Computed values

Calculations on the (11-20) surface of AlBNP in P3m1 (4.8 Å film) with HSE06@PBE yield an electron affinity of 3.63 eV.